First-principles data

Q: What does ωB97X-D3(BJ) give for the gas-phase insertion SiHCl3 + SiH2 → SiH3SiCl3?
A: The Si-H distance (reacting bond in the first reactant) is 1.47 Å, the Si-H Mayer bond order (reacting bond in the first reactant) is 0.94 and the Hirshfeld charge on the Si in the first reactant is 0.35 e.

Task: estimate the ωB97X-D3(BJ) result for the gas-phase abstraction SiH2Cl2 + OH → SiHCl2 + H2O.
Answer: Si-H distance (reacting bond in the first reactant) 1.47 Å, Si-H Mayer bond order (reacting bond in the first reactant) 0.94 and Hirshfeld charge on the Si in the first reactant 0.35 e

Task: estimate the ωB97X-D3(BJ) result for the gas-phase abstraction Si2H6 + Br → SiH3SiH2 + HBr.
Answer: Si-H distance (reacting bond in the first reactant) 1.49 Å, Si-H Mayer bond order (reacting bond in the first reactant) 0.95 and Hirshfeld charge on the Si at the reaction site in the first reactant 0.20 e

Task: estimate the ωB97X-D3(BJ) result for the gas-phase reaction of Mo(CO)5 with SiH4 giving the oxidative-addition product MoH(SiH3)(CO)5 (remark: a species has a lower, rearranged form).
Answer: Si-H distance (broken bond, in the product) 4.01 Å, Si-H Mayer bond order (broken bond, in the product) 0.00, Mo-Si distance (new bond in the product) 2.60 Å, Mo-Si Mayer bond order (new bond in the product) 0.72, Mo-H distance (new bond in the product) 1.73 Å and Mo-H Mayer bond order (new bond in the product) 0.68

Task: estimate the B3LYP-D4/C-PCM result for the first transition state in the aqueous oxidation of the Si-H bond of SiH2F-H by peracetic acid (3 further explicit waters, etchant at 1 mol/L, multistep oxidation; at this point: Si-O forms and H transfer).
Answer: Si-H distance (bond to the leaving group) 1.479 Å, magnitude of the imaginary frequency 444 cm-1, Si-O distance (forming bond) 2.163 Å and angle between the forming bond and the bond to the leaving group 77 degrees

Q: What does B3LYP-D4/C-PCM give for the third intermediate in the aqueous cleavage of the Si-H bond of Si(NH2)3-H (a cluster model of hydrogen-rich nitride or polysilazane) by water (3 further explicit waters, in pure water, associative path; at this point: with the bond broken and a new group on the center)?
A: The Si-H distance (bond to the leaving group) is 4.021 Å.

Task: estimate the PBE0-D3(BJ) result for gaseous SiH3Ph.
Answer: Si-H distance (centre to ligand) 1.487 Å, Si-C distance (centre to ligand) 1.867 Å, intrinsic atomic orbital charge on the central Si 0.63 e and Bader charge on the central Si 2.73 e

Q: What does ωB97X-D3(BJ) give for the gas-phase oxidative addition Rh(C2H4)Cp + SiH2Cl2 → RhH(SiHCl2)(C2H4)Cp?
A: The Si-H distance (broken bond, in the product) is 2.17 Å, the Si-H Mayer bond order (broken bond, in the product) is 0.20, the Rh-Si distance (new bond in the product) is 2.25 Å, the Rh-Si Mayer bond order (new bond in the product) is 0.86, the Rh-H distance (new bond in the product) is 1.56 Å and the Rh-H Mayer bond order (new bond in the product) is 0.71.